Simulation summary

r²SCAN gives 3R-GaCuO2 a highest vibrational frequency at Γ including longitudinal-transverse optical splitting of 757 cm⁻¹.
DD-RSH-CAM with spin-orbit coupling predicts that P2Se5 in P21/c (on the r2SCAN+rVV10 structure) has a calculated E_gap of 2.28 eV.